DFT results

an O vacancy with added H near the interface of SiO2 on the polar faces of GaN, 0.7 Å into the amorphous SiO2 from interface 1, the Ga face, (0001), of GaN against SiO2 by r2SCAN (remark: one site in one model; includes a wider rearrangement of the stack; not checked against measurements) -> binding energy (positive if bound) relative to interstitial H 3.9 Å into the amorphous SiO2 (Fermi level at the CBM of GaN) 0.86 eV